| Crystal | Space group | System | Functional | Remark | ΔE_sub [eV] |
|---|---|---|---|---|---|
| trigonal Sc10Sn3Sb3 | P31m | Al on the Sb site (Al(Sb)), sublattice concentration 1/9 | r2SCAN+D3(BJ) | - | 1.49 |
| TiRu3RhAl3 | P4mm | Hf substituting for Ti, 1 in 4 | PBEsol | - | 0.32 |
| orthorhombic Ca2Bi2O7 | Imma | Zr on the Bi site (Zr(Bi)) (site 1 of 2), sublattice concentration 1/8 | r²SCAN | - | -6.11 |
| Hf2TaS4Se2 | P-3m1 | P substituting for S (site 2 of 2), 1 in 16 | rVV10 | doubtful | 2.34 |
| Sc2In3GaN6 | Cm | As substituting for N (site 6 of 6), 1 in 24 | r2SCAN+rVV10 | - | 4.17 |
| tetragonal germanium diselenide | I-42d | Bi on the Ge site (Bi(Ge)), sublattice concentration 1/16 | r²SCAN | - | 1.22 |
| PuGa6 | P4/nbm | Cd substituting for Ga (5-fold site), 1 in 24 | PET-OMat-S (machine-learned potential) | not the ground state | 0.71 |
| trigonal Ta2Pt2Se5Te3 | P3m1 | Br on the Se site (Br(Se)) (site 5 of 5), sublattice concentration 1/20 | rVV10 | - | -0.16 |
| A15 Cr3Ir | - | bismuth substituting for iridium, 1/8 substitution | r2SCAN+rVV10+SOC | - | 3.08 |
| ZrGe2Si3N8 | Imm2 | As substituting for N (next to 1 Ge and 3 Si), 1 in 16 | SCAN+rVV10 | doubtful: it includes the strain energy of another functional's geometry | 3.97 |
| rhombohedral Pt2NiAl3 | R3m | Ga on the Al site (Ga(Al)) (site 1 of 3), sublattice concentration 1/12 | LAK | doubtful: it includes the strain energy of another functional's geometry | 0.51 |
| orthorhombic tantalum pentoxide | Cmmm | Pd on the Ta site (Pd(Ta)), sublattice concentration 1/8 | r²SCAN | - | 11.79 |
| TaMo7N8 | Cm | C substituting for N (site 5 of 6), 1 in 16 | HSE06 | doubtful: the cell isn't fully relaxed | 0.99 |
| cubic Be3ZnTe4 | P-43m | S on the Te site (S(Te)), sublattice concentration 1/32 | r²SCAN | - | -0.82 |
| marcasite-type cobalt diselenide | - | Al on the Co site (Al(Co)), sublattice concentration 1/8 | LDA | doubtful: it includes the strain energy of another functional's geometry | -0.51 |
| monoclinic Mg9LaSc2 | C2/m | Ti on the Sc site (Ti(Sc)), sublattice concentration 1/6 | r2SCAN+D3(BJ) | doubtful: it includes the strain energy of another functional's geometry | 0.83 |
| SnSiGe2 | P-4m2 | Pb substituting for Si (site 1 of 2), 1 in 8 | LDA | - | 0.38 |
| Mn3Fe4 | R3 | Al substituting for Fe (site 2 of 2), 1 in 20 | HSE06 | doubtful: this method may have relaxed the cell to another structure than the given one | -0.55 |
| monoclinic PtTa2S6 | C2/m | As on the S site (As(S)) (site 1 of 3), sublattice concentration 1/18 | optB88-vdW | doubtful: it includes the strain energy of another functional's geometry | 1.75 |
| rhombohedral CoPdGe2Si2 | R3m | Sn on the Si site (Sn(Si)) (4-fold site), sublattice concentration 1/8 | PBEsol | - | 0.51 |
| wurtzite-stannite Cu2HgSiSe4 | - | Mo on the Cu site (Mo(Cu)), sublattice concentration 1/8 | r2SCAN+D3(BJ) | - | 3.19 |
| rhombohedral Ag3SbSe3 | R-3 | P on the Sb site (P(Sb)), sublattice concentration 1/4 | PBEsol | - | 1.11 |
| ScHf2Rh4Zn | R-3m | Hg substituting for Zn, 1 in 4 | optPBE-vdW | - | 1.03 |
| monoclinic indium(I) selenide | C2/m | Pb on the In site (Pb(In)) (next to 4 In and 2 Se), sublattice concentration 1/16 | vdW-DF-C09 | doubtful: it includes the strain energy of another functional's geometry | 0.35 |
| hexagonal Al2PAs | P-6m2 | Ge on the As site (Ge(As)), sublattice concentration 1/9 | r2SCAN+SOC | doubtful: it includes the strain energy of another functional's geometry | 1.37 |
| trigonal Mo3VSeTe7 | P3m1 | As on the Te site (As(Te)) (site 6 of 7), sublattice concentration 1/21 | LDA | doubtful: it includes the strain energy of another functional's geometry | 0.59 |
| CdI2 | P-3m1 | Se substituting for I (site 2 of 5), 1 in 30 | r2SCAN+D3(BJ) | - | 1.88 |
| ilmenite-type zinc metagermanate | R-3 | Mn on the Zn site (Mn(Zn)), sublattice concentration 1/8 | HSE06 | - | -0.90 |
| orthorhombic Ba2MgAg3Zn4 | C222 | Al on the Zn site (Al(Zn)) (site 1 of 3), sublattice concentration 1/12 | PET-OMAD-S (machine-learned potential) | - | -0.13 |
| monoclinic BeZn5S3Se3 | Cm | Br on the S site (Br(S)) (site 2 of 3), sublattice concentration 1/9 | SCAN+rVV10 | doubtful: it includes the strain energy of another functional's geometry | 2.35 |
| trigonal In2Ga4As3Sb3 | P31m | Pb on the In site (Pb(In)), sublattice concentration 1/6 | PBEsol+D3(BJ) | doubtful: it includes the strain energy of another functional's geometry | 1.08 |
| AgCu4Zn8 | C2/m | In substituting for Zn (12-fold site), 1 in 16 | BEEF-vdW | doubtful: it includes the strain energy of another functional's geometry | 0.51 |